Calculated properties

Task: estimate the SOGGA11 result for MgFeF6 (R-3, rhombohedral).
Answer: computed bandgap 0.0 eV

Task: estimate the PBEsol+DMFT result for NiSi (Pmmn).
Answer: largest screened d-shell local moment in the paramagnetic phase 0.028 μB, largest unscreened (instantaneous) d-shell local moment 0.967 μB and quasiparticle mass enhancement factor m*/mb 1.111

Q: What does DFT (PBEsol) give for Be2Cd3SSe4 (Imm2, orthorhombic)?
A: The volume per atom is 22 Å³ per atom.

Task: estimate the DFT (PBEsol) result for NbMo (Cmm2, orthorhombic) (remark: without LO-TO splitting).
Answer: highest Γ-point phonon frequency 254 cm^-1

Q: What does DFT (PBEsol) give for tetragonal barium peroxide (I4/mmm, tetragonal) (+0.75% uniaxial strain parallel to [110])?
A: The computed direct band gap is 2.079 eV.

Q: What does DFT (r2SCAN) give for SrMgCu2Hg2 (P-3m1, trigonal)?
A: The lowest ω_opt(Γ) (< 0 if imaginary) is 50.60 cm^-1.

Q: What does PBEsol+D3(BJ) give for CaAg2Te2 (P-3m1, trigonal)?
A: The electron effective mass is 0.13 m_e.

Q: What does DFT (r2SCAN) give for magnesium pyrovanadate (C2/m, monoclinic)?
A: The transverse elastic wave velocity in the polycrystal is 3.825 km/s and the ΘD (elastic) is 557.1 K.